Computed values

crystal, symmetry, system, functional, remark, result, observed
SnRh3, I4/mmm, -3% (100) biaxial strain, SevenNet-l3i5 (machine-learned potential), -, minimum optical phonon frequency ω_min at the Γ point (imaginary modes negative) 100.2 1/cm, -
LiCdPTe4, I-4, -, LDA, -, volume per atom 31 Å³ per atom, -
dithallium selenide, P-3m1, -, r²SCAN+SOC, -, DOS near EF (about ±0.2 eV) 0.061 states/eV per atom, -
Hg2LiBSe4, I-4, -1.5% (001) biaxial strain, PBEsol, -, volume per atom 22 Å³ per atom, -
PdPtCo2Si2, P4mm, under uniaxial strain of +2.25% in the [110] direction, r2SCAN, without LO-TO splitting, top zone-centre optical mode 436 1/cm, -
Al4TiSc, F-43m, -, MS1, -, enthalpy of formation -0.4 eV per atom, -
V3B2, P4/mbm, -, PBEsol, -, bulk resistivity at room temperature 9 μΩ-cm, resistivity = 19 μΩ cm
Sn2Zn4SeTe5, P3m1, -, PBEsol, -, density 6.874 g/cm³; mean NN distance 2.860 angstrom; a 4.096 angstrom; lattice parameter c 20.21 angstrom; average Zn-site bond length (6 nearest neighbors) 2.843 angstrom, -
TiSnSiGeO7, P1, -, r2SCAN, -, direction-averaged hole mass mh (harmonic mean) 1.601 m₀, -
Ga2Mg2Ca, I4/mmm, -, r2SCAN, -, density 3.363 g/cm³; mean NN distance 2.756 angstrom; a 4.366 angstrom; lattice parameter c 11.82 angstrom; first-shell ⟨d⟩ at the Ga site 2.442 angstrom, -
Na2La4Ta2S11O, P1, at 1.5 GPa, r2SCAN, without LO-TO splitting, top zone-centre optical mode 661 1/cm, -
Mo2VTiN2, Imm2, -, r2SCAN, -, "DOS near EF (about ±0.2 eV) 0.494 states/eV per atom; isotropically averaged Drude plasma energy 4.340 eV; bulk resistivity × MFP, directional mean 10.84 10⁻¹⁶ Ω m²", -